Simulation summary

Crystal; Functional; Nearest-neighbor Cu distance at the lowest-energy site [Å]; zad − z_top(clean) at the lowest-energy site [Å]; Bader charge at the most stable site [e]; Magnitude of the adatom's Hirshfeld magnetic moment (spin only) at the lowest-energy site [Bohr magnetons]
adsorbed Ir monomer on Cu(100) stretched biaxially by 3%; r2SCAN+rVV10; 2.39; 1.38; -0.54; 0.45